Relaxed structures from a DFT study of the reaction CBr4(g) → CBr3* + Br* (dissociative adsorption) at two atoms of one trimer (bare As and bare As) on clean GaAs(111)B-2×2

They can include metastable forms and reference structures, such as a clean host or a free molecule. Learned potentials proposed many of the starting structures, and made any amorphous part.

A slab (As48Br4CGa36H18), relaxed in r2SCAN+rVV10 with the first 45 atoms held:
107
Lattice="13.834 0 0 6.917 11.9806 0 0 0 30" pbc="T T F"
H 3.171 0.087 6
H 5.406 1.204 6
H 12.173 2.704 6
H 10.088 4.08 6
H 12.323 5.197 6
H 5.256 6.697 6
H 17.005 8.073 6
H 5.406 9.191 6
H 12.173 10.691 6
As 4.611 0 6.51
As 11.528 3.994 6.51
As 4.611 7.987 6.51
H 11.528 0 7.4
H 1.153 1.997 7.4
H 8.07 1.997 7.4
H 4.611 3.994 7.4
H 8.07 5.99 7.4
H 14.987 5.99 7.4
H 11.528 7.987 7.4
H 8.07 9.984 7.4
H 14.987 9.984 7.4
Ga 4.611 0 8.97
Ga 11.528 0 8.97
Ga 1.153 1.997 8.97
Ga 8.07 1.997 8.97
Ga 4.611 3.994 8.97
Ga 11.528 3.994 8.97
Ga 8.07 5.99 8.97
Ga 14.987 5.99 8.97
Ga 4.611 7.987 8.97
Ga 11.528 7.987 8.97
Ga 8.07 9.984 8.97
Ga 14.987 9.984 8.97
As 0 0 9.785
As 6.917 0 9.785
As 3.458 1.997 9.785
As 10.375 1.997 9.785
As 6.917 3.994 9.785
As 13.834 3.994 9.785
As 3.459 5.99 9.785
As 10.376 5.99 9.785
As 6.917 7.987 9.785
As 13.834 7.987 9.785
As 10.376 9.984 9.785
As 17.293 9.984 9.785
Ga 13.773 0.004 12.199
Ga 3.512 2.018 12.226
Ga 10.416 1.988 12.229
Ga 6.874 3.996 12.203
Ga 3.502 5.963 12.224
Ga 10.403 5.993 12.227
Ga 13.794 7.986 12.201
Ga 10.406 9.968 12.224
Ga 17.332 10.015 12.226
Ga 6.911 0.02 12.266
Ga 13.816 3.976 12.263
Ga 6.879 7.983 12.264
As 2.296 0.005 12.832
As 16.14 7.987 12.834
As 9.213 3.99 12.879
As 9.235 0.006 13.086
As 5.776 2.009 13.139
As 12.685 1.986 13.139
As 2.314 3.988 13.077
As 5.767 5.979 13.135
As 12.691 5.989 13.1
As 9.216 7.985 13.052
As 5.769 9.993 13.129
As 12.691 9.985 13.101
Ga 2.304 0.005 15.188
Ga 9.22 3.992 15.249
Ga 16.145 7.988 15.19
Ga 9.244 7.948 15.544
Ga 9.392 0.053 15.594
Ga 12.575 1.863 15.631
Ga 5.737 2.173 15.627
Ga 2.509 3.978 15.577
Ga 5.695 5.837 15.623
Ga 12.642 5.987 15.572
Ga 12.652 9.944 15.577
Ga 19.491 10.149 15.613
As 4.522 0.033 16.197
As 1.194 1.923 16.185
As 15.054 6.052 16.181
As 18.361 7.986 16.193
As 15.056 9.923 16.19
As 8.099 10.069 16.183
As 8.127 2.084 16.281
As 11.427 3.97 16.277
As 8.098 5.895 16.266
As 11.514 7.967 16.42
As 11.514 0.004 16.768
As 4.611 3.993 16.763
As 1.593 1.235 18.504
As 15.416 6.738 18.503
As 17.566 7.981 18.509
As 15.416 9.226 18.509
As 8.507 10.729 18.505
As 10.661 11.97 18.516
As 8.518 2.783 18.687
As 10.677 4.017 18.681
As 8.52 5.272 18.673
Br 11.592 8.122 19.232
C 11.272 7.565 21.037
Br 9.223 4.032 21.33
Br 12.292 6.187 21.721
Br 9.57 7.76 21.725

A slab (As48Br4CGa36H18), relaxed in r2SCAN+rVV10 with the first 45 atoms held:
107
Lattice="13.834 0 0 6.917 11.9806 0 0 0 30" pbc="T T F"
H 3.171 0.087 6
H 5.406 1.204 6
H 12.173 2.704 6
H 10.088 4.08 6
H 12.323 5.197 6
H 5.256 6.697 6
H 17.005 8.073 6
H 5.406 9.191 6
H 12.173 10.691 6
As 4.611 0 6.51
As 11.528 3.994 6.51
As 4.611 7.987 6.51
H 11.528 0 7.4
H 1.153 1.997 7.4
H 8.07 1.997 7.4
H 4.611 3.994 7.4
H 8.07 5.99 7.4
H 14.987 5.99 7.4
H 11.528 7.987 7.4
H 8.07 9.984 7.4
H 14.987 9.984 7.4
Ga 4.611 0 8.97
Ga 11.528 0 8.97
Ga 1.153 1.997 8.97
Ga 8.07 1.997 8.97
Ga 4.611 3.994 8.97
Ga 11.528 3.994 8.97
Ga 8.07 5.99 8.97
Ga 14.987 5.99 8.97
Ga 4.611 7.987 8.97
Ga 11.528 7.987 8.97
Ga 8.07 9.984 8.97
Ga 14.987 9.984 8.97
As 0 0 9.785
As 6.917 0 9.785
As 3.458 1.997 9.785
As 10.375 1.997 9.785
As 6.917 3.994 9.785
As 13.834 3.994 9.785
As 3.459 5.99 9.785
As 10.376 5.99 9.785
As 6.917 7.987 9.785
As 13.834 7.987 9.785
As 10.376 9.984 9.785
As 17.293 9.984 9.785
Ga 13.78 0.001 12.201
Ga 3.498 2.014 12.223
Ga 10.417 1.974 12.226
Ga 6.87 3.994 12.198
Ga 3.497 5.973 12.223
Ga 10.416 6.015 12.226
Ga 13.782 7.987 12.201
Ga 10.419 9.963 12.226
Ga 17.336 10.006 12.226
Ga 13.803 3.993 12.266
Ga 6.901 7.995 12.266
Ga 13.817 11.972 12.267
As 2.296 -0.001 12.839
As 9.218 3.994 12.838
As 16.134 7.989 12.84
As 5.775 1.997 13.111
As 12.685 1.988 13.138
As 2.305 3.993 13.057
As 5.774 5.988 13.11
As 12.686 5.999 13.133
As 9.23 7.99 13.083
As 5.772 9.994 13.136
As 12.688 9.974 13.135
As 16.148 11.979 13.082
Ga 2.303 0.001 15.197
Ga 9.221 3.993 15.196
Ga 16.139 7.988 15.199
Ga 2.434 3.993 15.548
Ga 12.583 1.842 15.626
Ga 5.7 2.109 15.584
Ga 5.695 5.879 15.583
Ga 12.585 6.142 15.619
Ga 9.403 7.992 15.588
Ga 12.593 9.826 15.622
Ga 19.516 10.143 15.624
Ga 16.32 11.969 15.588
As 1.189 1.923 16.189
As 8.119 2.064 16.186
As 11.435 3.993 16.204
As 8.115 5.92 16.185
As 15.025 6.065 16.186
As 18.36 7.993 16.196
As 15.03 9.905 16.202
As 8.118 10.061 16.199
As 11.439 11.976 16.196
As 4.601 3.993 16.615
As 11.519 7.985 16.769
As 18.434 11.978 16.774
As 3.754 0.025 18.523
As 1.607 1.264 18.514
As 8.479 2.754 18.511
As 10.634 4 18.522
As 8.475 5.236 18.511
As 15.442 6.712 18.514
As 17.584 7.958 18.519
As 15.431 9.203 18.52
As 8.522 10.753 18.519
Br 4.59 4.007 19.569
C 4.588 4.017 21.572
Br 3.741 2.391 22.218
Br 6.422 4.099 22.213
Br 3.6 5.566 22.206

A slab (As48Br4CGa36H18), relaxed in r2SCAN+rVV10 with the first 45 atoms held:
107
Lattice="13.834 0 0 6.917 11.9806 0 0 0 30" pbc="T T F"
H 3.171 0.087 6
H 5.406 1.204 6
H 12.173 2.704 6
H 10.088 4.08 6
H 12.323 5.197 6
H 5.256 6.697 6
H 17.005 8.073 6
H 5.406 9.191 6
H 12.173 10.691 6
As 4.611 0 6.51
As 11.528 3.994 6.51
As 4.611 7.987 6.51
H 11.528 0 7.4
H 1.153 1.997 7.4
H 8.07 1.997 7.4
H 4.611 3.994 7.4
H 8.07 5.99 7.4
H 14.987 5.99 7.4
H 11.528 7.987 7.4
H 8.07 9.984 7.4
H 14.987 9.984 7.4
Ga 4.611 0 8.97
Ga 11.528 0 8.97
Ga 1.153 1.997 8.97
Ga 8.07 1.997 8.97
Ga 4.611 3.994 8.97
Ga 11.528 3.994 8.97
Ga 8.07 5.99 8.97
Ga 14.987 5.99 8.97
Ga 4.611 7.987 8.97
Ga 11.528 7.987 8.97
Ga 8.07 9.984 8.97
Ga 14.987 9.984 8.97
As 0 0 9.785
As 6.917 0 9.785
As 3.458 1.997 9.785
As 10.375 1.997 9.785
As 6.917 3.994 9.785
As 13.834 3.994 9.785
As 3.459 5.99 9.785
As 10.376 5.99 9.785
As 6.917 7.987 9.785
As 13.834 7.987 9.785
As 10.376 9.984 9.785
As 17.293 9.984 9.785
Ga 13.785 0 12.198
Ga 3.503 2.017 12.228
Ga 10.416 1.975 12.224
Ga 6.866 3.989 12.203
Ga 3.499 5.971 12.228
Ga 10.416 6.01 12.223
Ga 13.783 7.992 12.197
Ga 10.419 9.964 12.224
Ga 17.329 10.008 12.222
Ga 6.895 0.001 12.271
Ga 13.812 3.993 12.267
Ga 6.897 7.988 12.267
As 2.302 0 12.839
As 9.216 3.992 12.838
As 16.133 7.989 12.838
As 9.228 0.001 13.08
As 5.773 2.001 13.146
As 12.688 1.986 13.124
As 2.31 3.992 13.078
As 5.774 5.983 13.129
As 12.69 6.004 13.117
As 9.231 7.986 13.072
As 12.688 9.977 13.133
As 19.598 9.993 13.117
Ga 9.225 3.988 15.196
Ga 16.14 7.99 15.195
Ga 9.229 11.978 15.197
Ga 9.403 0.008 15.583
Ga 12.595 1.84 15.605
Ga 5.686 2.132 15.639
Ga 2.447 3.988 15.58
Ga 5.699 5.865 15.614
Ga 12.592 6.157 15.594
Ga 9.401 7.983 15.571
Ga 12.585 9.831 15.618
Ga 19.499 10.145 15.593
As 8.094 10.043 16.141
As 1.191 1.91 16.197
As 8.13 2.072 16.216
As 11.465 4.005 16.15
As 8.13 5.916 16.196
As 15.024 6.07 16.183
As 18.358 7.996 16.192
As 15.028 9.917 16.181
As 11.434 11.968 16.227
As 4.592 4.01 16.706
As 11.521 0.001 16.76
As 11.515 7.985 16.761
As 1.547 1.187 18.516
As 8.627 2.765 18.526
As 10.75 4.044 18.477
As 8.574 5.245 18.515
As 15.422 6.745 18.504
As 17.573 7.99 18.51
As 15.421 9.234 18.5
As 8.417 10.679 18.471
As 10.582 11.883 18.534
Br 5.284 2.811 19.511
Br 6.835 0.142 20.443
C 5.906 1.748 21.07
Br 4.376 1.225 22.142
Br 7.125 2.818 22.133

A slab (As48Br4CGa36H18), relaxed in r2SCAN+rVV10 with the first 45 atoms held:
107
Lattice="13.834 0 0 6.917 11.9806 0 0 0 30" pbc="T T F"
H 3.171 0.087 6
H 5.406 1.204 6
H 12.173 2.704 6
H 10.088 4.08 6
H 12.323 5.197 6
H 5.256 6.697 6
H 17.005 8.073 6
H 5.406 9.191 6
H 12.173 10.691 6
As 4.611 0 6.51
As 11.528 3.994 6.51
As 4.611 7.987 6.51
H 11.528 0 7.4
H 1.153 1.997 7.4
H 8.07 1.997 7.4
H 4.611 3.994 7.4
H 8.07 5.99 7.4
H 14.987 5.99 7.4
H 11.528 7.987 7.4
H 8.07 9.984 7.4
H 14.987 9.984 7.4
Ga 4.611 0 8.97
Ga 11.528 0 8.97
Ga 1.153 1.997 8.97
Ga 8.07 1.997 8.97
Ga 4.611 3.994 8.97
Ga 11.528 3.994 8.97
Ga 8.07 5.99 8.97
Ga 14.987 5.99 8.97
Ga 4.611 7.987 8.97
Ga 11.528 7.987 8.97
Ga 8.07 9.984 8.97
Ga 14.987 9.984 8.97
As 0 0 9.785
As 6.917 0 9.785
As 3.458 1.997 9.785
As 10.375 1.997 9.785
As 6.917 3.994 9.785
As 13.834 3.994 9.785
As 3.459 5.99 9.785
As 10.376 5.99 9.785
As 6.917 7.987 9.785
As 13.834 7.987 9.785
As 10.376 9.984 9.785
As 17.293 9.984 9.785
Ga 13.784 0.006 12.196
Ga 3.495 2.02 12.221
Ga 10.418 1.977 12.224
Ga 6.868 3.994 12.197
Ga 3.499 5.969 12.224
Ga 10.422 6.011 12.229
Ga 13.782 7.983 12.204
Ga 10.417 9.963 12.228
Ga 17.334 10.004 12.222
Ga 6.897 0 12.268
Ga 13.812 3.995 12.272
Ga 6.895 7.987 12.268
As 2.299 0.001 12.837
As 9.219 3.995 12.838
As 16.133 7.986 12.837
As 5.764 2.005 13.115
As 12.688 1.99 13.132
As 2.311 3.994 13.079
As 5.771 5.98 13.123
As 9.228 7.985 13.081
As 5.775 9.999 13.116
As 12.69 9.975 13.133
As 16.148 11.979 13.071
As 12.69 5.995 13.151
Ga 2.305 0.004 15.194
Ga 9.228 3.991 15.195
Ga 16.142 7.983 15.195
Ga 12.584 1.843 15.616
Ga 5.664 2.157 15.591
Ga 2.487 4.001 15.581
Ga 5.679 5.833 15.604
Ga 12.602 6.127 15.648
Ga 9.369 7.983 15.584
Ga 12.612 9.854 15.618
Ga 19.51 10.15 15.591
Ga 16.318 11.975 15.569
As 8.092 2.055 16.135
As 18.384 7.999 16.145
As 4.523 0.009 16.194
As 1.192 1.932 16.177
As 11.433 3.979 16.226
As 8.108 5.903 16.196
As 15.049 6.065 16.216
As 15.046 9.909 16.197
As 8.108 10.064 16.185
As 11.509 8.002 16.724
As 4.604 3.994 16.759
As 18.432 11.977 16.759
As 3.737 0.009 18.512
As 1.586 1.252 18.494
As 8.406 2.687 18.465
As 10.575 3.881 18.529
As 8.461 5.176 18.514
As 15.561 6.758 18.522
As 17.678 8.044 18.472
As 15.498 9.239 18.514
As 8.5 10.745 18.506
Br 12.259 6.713 19.541
Br 13.834 3.998 20.267
C 12.93 5.571 21.017
Br 11.437 4.995 22.113
Br 14.184 6.58 22.099
